DFT results

RPBE-D3//r2SCAN+rVV10 gives SiH3 on trimethylsilylated α-cristobalite SiO2(101) (2.4 OSiMe3 and 2.4 OH per nm²) (coverage 0.61 × 10¹⁴ cm⁻², molecular state) (remark: not checked against measurements; distant slab atoms move, so it may depend on the cell's size; one of several forms of this termination; at best metastable, as a reacted form is lower in r2SCAN+rVV10) an adsorption energy E_ads (negative = exothermic) of -0.16 eV.
r2SCAN+rVV10 gives the reaction Si-H + HF → Si-F + H2 of one molecule with one Si-H bond in amorphous H12Si108 (a-Si:H, 10 at.% H) (at one 1.5 Å bond picked for a low product, with the attacked Si bonded to 1 H and 3 Si, and the leaving H to 1 Si, with the molecule beside it, before it reacts) (remark: a learned potential made the glass) a partial charge of the attacked silicon from Bader analysis of 0.49 e, a leaving H Bader charge of -0.66 e, an AIM charge on the fluorine atom from the reactant molecule of -0.80 e and a net atomic charge of the transferred H from Bader analysis of 0.71 e.
HSE06 gives C on Se's site in free-standing monolayer WSSe (Janus 2H) a stable defect charge q (EF = midgap) of 0.00 e, a maximum stable charge state of 0.00 e and a lower end of the range of stable charges of -1 e.
r2SCAN gives α-MoSi2 (I4/mmm) (remark: not checked against measurements) a (ρ₀λ)_a, constant mean free path of 64.6 ×10⁻¹⁶ Ω m², a c-axis ρ₀λ figure of merit in the constant-mean-free-path approximation of 50.0 ×10⁻¹⁶ Ω m² and a direction-averaged ρ₀λ product (constant mean free path approximation) of 58.9 ×10⁻¹⁶ Ω m².
r2SCAN with semicore states predicts that an O atom (bonded to 3 In and 1 Zn at 2.03 to 2.26 Å) in amorphous InGaZnO4 of low density (5.24 g/cm³) (defect-free, quenched sample 5) (remark: such values missed their lab check; a learned potential made the glass) has a ¹⁷O quadrupolar coupling constant C_Q of -2.58 MHz.
PBE0-D3(BJ)/SMD//B3LYP-D4 predicts that the aqueous cleavage of the Ge-Ge bond of GeH2(GeH3)-GeH3 (a cluster model of germanium) by acid hydrolysis with H3O⁺ (3 further explicit waters, etchant at 1 mol/L, direct path with no adduct) (remark: this method missed its lab check; ωB97M-V's barriers for Ge and SiGe are far above those from measured etch rates) has a Gibbs energy of activation at 25 °C taken as the largest increase from the reactants or any preceding minimum of 190.1 kJ/mol and a log10 of the per-bond transition state theory rate in s⁻¹ at 25 °C in 1 M etchant of -20.5.
LAK on r2SCAN geometries gives an In atom (neighbours O at 2.11, 2.13, 2.15 and 2.25 Å; H at 1.85 Å; nearest metal Ga at 3.20 Å; 1.65 Å from the defect) at an O vacancy holding one H (charge -1; as H on metal; the missing O was bonded to 4 In; nearest metals In at 1.7 Å, In at 2.2 Å, In at 2.3 Å, In at 2.6 Å and In at 3.7 Å) in amorphous multicomponent oxide with In, Ga and Zn cations in a mole ratio of 5:1:6 (remark: such values missed their lab check, which had only other elements; a learned potential made the glass; it may ionize in a larger cell; metals trap two of the electrons, and in HSE06 such forms are almost never as stable as charge +1) a ¹¹⁵In nuclear quadrupole coupling constant (C_Q) of 343 MHz and a quadrupolar asymmetry of 0.55.
HSE06-D3(BJ)//r2SCAN+rVV10 predicts that the etch step H2O2(g) → H2O (near the surface, with no covalent bond to it) + O (on its neighbour Si and the site's own Si), with the surface's Si-Si (the named bond) parted (the first reaction of H2O2 near the Si-Si back bond of (*Si)2Si(OH)2; once the site has reacted with 1 H2O) on dimer-reconstructed Si(100)-(2×1) surface with each dimer atom capped by one H (1.18 nm² surface cell) (remark: not checked against measurements) has an initial-state adsorption energy E_ads (negative values indicate binding) of -0.56 eV and a reaction energy referenced to the separated reactants of -5.62 eV.
rev-vdW-DF2 gives a 3-layer stack of BN in Ab Bc Ca stacking (stacking listed bottom to top, anions in uppercase, under an out-of-plane electric field D/ε0, positive pointing up, fixed atomic positions, step = top minus bottom vacuum potential, excluding the drop of the applied field itself) (remark: not checked against measurements) a dipole potential step at E_ext = 2 V/nm of 1531.1 mV.
LDA predicts that ZrO2 in the tetragonal P42/nmc structure with Sb replacing 6.25% of the cations, charge-balanced by vacancies on 1.56% of the O sites (fully relaxed Zr30Sb2O63 supercell, one special quasi-random structure) (remark: not checked against measurements) has a pseudocubic lattice parameter, shortest axis of 5.047 Å, an intermediate-length cell edge in the pseudocubic setting of 5.053 Å and a longest pseudocubic lattice constant of 5.120 Å.
DD-r2SCAN gives Nb on Si's site in 4H-SiC (P63mc) (on the quasi-cubic site of Si, net spin 0 μB at charge +1 and 1 μB at charge 0) (remark: such values missed their lab check) a free-to-bound emission linewidth at 0 K (electron capture in charge state +1) of 0.34 eV and a FWHM at 0 K of the luminescence from hole capture by a centre of charge 0 of 0.37 eV.
rev-vdW-DF2 gives the reaction NiCl* → Ni* + Cl* on Al/Ni-terminated NiAl(110) precovered with 6.4 CH per nm² (surface cell area 0.94 nm²) (remark: this method puts whole depositions too far uphill; the surface itself rearranges; the layer rearranges into a lower form than its reference; the layer has a lower arrangement that the search missed) a reaction energy E_rxn, non-interacting separate adsorbates of -0.19 eV.
rev-vdW-DF2 with spin-orbit coupling predicts that a 3-monolayer-thick MoSe2 film stacked AbA/BcB/AbA (stacking listed bottom to top, anions in uppercase, symmetric dual-gate doping, electronic temperature 300 K, fixed atomic positions) (remark: not checked against measurements) has a layer-resolved carrier fraction (layer 1 from the bottom, ne = 1×10¹³ cm⁻²) of 0.30, a layer-resolved carrier fraction (layer 2 from the bottom, ne = 1×10¹³ cm⁻²) of 0.40, a layer-resolved carrier fraction (layer 3 from the bottom, ne = 1×10¹³ cm⁻²) of 0.30, a layer-resolved carrier fraction (layer 1 from the bottom, ne = 3×10¹³ cm⁻²) of 0.32, a layer-resolved carrier fraction (layer 2 from the bottom, ne = 3×10¹³ cm⁻²) of 0.36 and a layer-resolved carrier fraction (layer 3 from the bottom, ne = 3×10¹³ cm⁻²) of 0.32.
RPA@PBEsol//r2SCAN+rVV10 predicts that TiCl4/wz-ZnO(10-10), hydroxylated (terminal OH: 3.0 nm⁻², bridging OH: 3.0 nm⁻², H2O: 3.0 nm⁻²) (coverage 0.75 × 10¹⁴ cm⁻², molecular state) (remark: not checked against measurements; partly dissociated, with a bond stretched by over 18%; a bond of the surface opens) has an adsorption energy E_ads (negative = exothermic) of -1.76 eV.
HSE06-D3(BJ)//r2SCAN+rVV10 gives the reaction H* + H* → H2(g) (recombinative desorption) at the two atoms of one dimer (Si-H and Si-H) on otherwise clean Si(001)-(2×1) with one subsurface Ga atom directly below the reaction site (2.36 nm² surface cell) (remark: not checked against measurements) a ΔE_rxn (separated products) of 2.05 eV, an energy of reaction to the adsorbed products (desorption not included) of 1.95 eV and a desorption energy E_des (gaseous product) of 0.09 eV.
HSE06 gives Be interstitial migration in cubic diamond (C) (path: the lowest for long-range travel, charge +2) (remark: the same calculation in r2SCAN missed its lab check) an activation volume for migration (positive when the barrier increases with pressure) of 1.3 Å³, a rate of change of the diffusion barrier with equibiaxial tensile strain in the (001) plane of -65 meV/%, a smallest signed change in migration barrier per unit tensile strain over all orientations, uniaxial stress along [110] of -73 meV/% and a maximum strain derivative of the migration barrier over orientations, uniaxial stress along [110] (tensile strain positive) of 9 meV/%.
rev-vdW-DF2 gives Rh(CH2CCH2)(CO)2 on MnP-type RhSi(011), Si-terminated, in the b < a < c axis setting a length of the longest C-O bond within the adsorbed species of 1.18 Å.
r2SCAN+rVV10 predicts that single Pd atom on freestanding 1T-TiS2 monolayer with one S vacancy in the top S layer (adsorbed from above, 47-atom sheet supercell) has a work function Φ from the vacuum level on the atom's side of 5.78 eV.
r2SCAN+rVV10 gives the etch step (*Si)GeF3 + HF(g) + H2O(g) → *SiH + GeF4(g) + H2O(g) (HF breaking the last Ge-Si back bond, with H2O as the proton's relay; once the site has reacted with 2 HF) on Si0.5Ge0.5(100)-(2×1) with its dimer atoms each bearing one H (reactant-state bonds at one Ge centre: r(Ge–F) = 1.72/1.74/1.74 Å, r(Ge–Si) = 2.39 Å, cell area = 1.22 nm²) (remark: one random arrangement of the alloy) a zero-point correction to the activation barrier from the adsorbed state of -0.12 eV, a ZPE correction to ETS (referenced to separated reactants) of 0.06 eV, a ZPE correction to the coadsorption energy of the two reactant molecules before reaction of 0.18 eV and a ZPVE correction to ΔE_rxn (separated products relative to separated reactants) of 0.01 eV.
ωB97M-V//ωB97X-D3(BJ) gives gaseous Mo(Me-amd)2 (name: bis(N,N'-dimethylacetamidinato)molybdenum) (remark: not checked against measurements) an IP_vert of 5.88 eV and an ionization energy (adiabatic) of 5.44 eV.
r2SCAN predicts that an Mg atom occupying an Ta site in amorphous Ta50Si20N30 (unweighted average over sites) (remark: not checked against measurements; a learned potential made the glass) has a substitution energy relative to bulk Mg and bulk Ta of 0.79 eV.
rev-vdW-DF2//r2SCAN+rVV10 predicts that the ligand transfer F* + SiCl4 → Cl* + SiFCl3, which hands Cl to a top Al atom (originally bonded to 3 O and 3 F) on fluorinated α-Al2O3(0001) with 15.3 F/nm² (1.37 nm² surface cell) (remark: not checked against measurements; a surface atom is also pulled from its site; the product has a lower form) has a reaction energy ΔE = E(separated products) − E(separated reactants) of 2.02 eV and a desorption energy of the product molecule of 0.35 eV.
PBE0-D3(BJ) gives the gas-phase reaction AlEt3 + H2S → AlEt2(SH) + C2H6 (remark: not checked against measurements; the barrier from the reactants' complex may be much higher) a one-step activation enthalpy at 298 K relative to the separated reactants of -9.7 kJ/mol and an Eyring activation entropy of one step at 298 K and 1 bar, with separated reactants as reference of -161 J/(mol K).
harmonic transition-state theory on optB88-vdW//rev-vdW-DF2 predicts that the elementary step CCHC* + * → CHC* + C* on Co(0001) (remark: the same calculation in rev-vdW-DF2 missed its lab check on barriers; the barrier may be too low, as DFT didn't follow the whole path) has a decadic logarithm of the forward rate coefficient in s⁻¹ at 200 °C of 2.1, a decadic logarithm of the forward rate coefficient in s⁻¹ at 300 °C of 4.1, a decadic logarithm of the forward rate coefficient in s⁻¹ at 400 °C of 5.5 and a log10 of the reverse rate constant in s⁻¹ at 300 °C, per site at unit coverages of 4.5.
LAK + Landauer transport predicts that CsCl-structure NiAl(110) / 7-plane Ta-terminated rock-salt TaN(111) / CsCl-structure NiAl(110) (stacking sequence from the bottom, 8:11:8 surface-cell match, coherency strain at most 2.4%, relative azimuthal rotation of close-packed rows between neighbours 8° then 8°) (remark: the same calculation in r2SCAN missed its lab check on sharp joins of pure metals; an idealized interface) has a resistance-area product of 2.71 fΩ m², an average probability of electron reflection of 73.6 % and a conductance per area from the Landauer formula of 0.2717 ×10¹⁵ S/m².
r2SCAN+rVV10 predicts that the reaction S(g) → S(surface) on initially bare Ir(111), after adsorbing 5.2 S per nm² (0.76 nm² cell) (remark: this method missed its lab check) has a mean reaction energy between zero coverage and this coverage of -5.67 eV.
CCSD(T)//ωB97X-D3(BJ) gives the gas-phase dissociative electron attachment e⁻ + MoOClBr → MoOBr⁻ + Cl (remark: not checked against measurements; some of this molecule's thresholds have a large triples correction; a ground state's spin is unsure) a reaction threshold energy from thermochemistry at 0 K of 2.82 eV.
rev-vdW-DF2 on r2SCAN+rVV10 geometries gives one Ti atom on free-standing pristine hexagonal bilayer SiO2 (remark: not checked against measurements) a trans-sheet penetration energy barrier measured from the as-landed position of 0.50 eV.
HSE06 on r2SCAN geometries predicts that an O atom (bonded to 2 In and 2 Zn; 3.54 Å from the defect) at interstitial H (charge -1; as H on metal; nearest metals Zn at 1.7 Å, In at 1.9 Å, Zn at 2.6 Å, Zn at 2.8 Å and Zn at 3.2 Å) in amorphous In-Zn oxide (In:Zn = 1:3) (remark: such values missed their lab check; a learned potential made the glass; usually not the lowest form at this charge) has a ¹⁷O quadrupolar coupling constant C_Q of -1.99 MHz.
r2SCAN+rVV10 gives Cd-substituted wurtzite ZnO (25% cation-site substitution) (zero pressure, single Zn36Cd12O48 SQS realization, lowest switching path found with all atoms free to move independently, 48 f.u.) (remark: not checked against measurements) an energy barrier for polarization reversal of 58.3 meV per formula unit.
HSE06 gives oxygen interstitial (O_i) in amorphous In-Ga oxide with In:Ga = 3:1 (site optimized at q = 0 to a peroxide unit, with In neighbors 2.09 and 2.23 Å from one O and 2.20 and 2.22 Å from the other) (remark: a learned potential made the glass; not checked against measurements, and a related check on crystals missed; one site in one model) a (2-/0) CTL above the VBM of 1.72 eV.
r2SCAN gives the amorphous form of Ru70Ta30 (spin-degenerate calculation) (remark: a learned potential made the glass) an average Bader charge on Ru atoms of -0.55 e and an average Bader charge on Ta atoms of 1.28 e.